DFT results

| Formula | Space group | System | Functional | Result |
|---|---|---|---|---|
| Mg3Ga2GeO8 | Cm, No. 8 | neutral point defect Mg_Ga (site 2 of 2), calculated in a cell of 28 atoms | hybrid DFT (HSE06) | mean outward displacement of first-shell atoms from the defect site 0.089 angstrom; largest displacement of a host atom 0.486 angstrom |
| PdAuAg4 | C2/m, No. 12 | - | AM05 | density of states within about 0.2 eV of the Fermi energy 0.268 states/eV per atom |
| MgRh2Al | P4/mmm | neutral Rh-on-Mg antisite, 32-atom cell | DFT (r2SCAN) | mean outward displacement of first-shell atoms from the defect site -0.019 angstrom; largest displacement of a host atom 0.028 angstrom |
| V3Rh7 | C2/m, No. 12 | (100) surface plane, 13.3 Å slab | HSEsol | vacuum work function 4.35 eV |